Calculated properties

With PBE+D4, we obtain for Zn4SeSTe2 in P-42m an energy of mixing from Zn2SeTe and Zn2STe in the P-4m2 structure of 2.598 meV/atom.